DFT results

Calculations on a neutral Ga_{Pd} center in MgRhPdGa (space group F-43m) (32-site supercell) with HISS yield an average DOS within approximately ±0.4 eV of the Fermi level of 0.340 states/eV per atom.
With BEEF-vdW, we obtain for a neutral v_{C} center (site 3 of 3) in Ti6C5F (space group C2/m) (36-site supercell) an average DOS within approximately ±0.4 eV of the Fermi level of 0.346 states/eV per atom.
With HSE06, we obtain for Co2Fe3Ni3 (space group P4mm) an average DOS within approximately ±0.4 eV of the Fermi level of 0.299 states/eV per atom, a spin polarization near the Fermi level of -29.79 % and a largest single-site spin moment (m_max) of 3.264 μB.
Calculations on L12 Pt3Ag (space group Pm-3m) with PBEsol yield an average DOS within approximately ±0.4 eV of the Fermi level of 0.873 states/eV per atom.
With OFR2, we obtain for Sr2MnFeO6 (space group P4/mmm) an average DOS within approximately ±0.4 eV of the Fermi level of 0.219 states/eV per atom, a spin polarization near the Fermi level of 3.04 % and a largest single-site spin moment (m_max) of 2.918 μB.
Calculations on a neutral v_{Ag} center in AgSn2TeSe3 (space group R-3m) (28-site supercell) with SCAN+rVV10 yield an average DOS within approximately ±0.4 eV of the Fermi level of 0.350 states/eV per atom.
With HSE06, we obtain for a neutral v_{In} center (next to 4 Au, 3 In and 3 Sn) in Au4In4Sn3Sb (space group P1) (36-site supercell) an average DOS within approximately ±0.4 eV of the Fermi level of 0.335 states/eV per atom.
Calculations on Ag substituting for Ir (site 2 of 3) in WIr2Rh (space group Amm2) (1 in 16) with PBEsol yield an average DOS within approximately ±0.4 eV of the Fermi level of 0.614 states/eV per atom.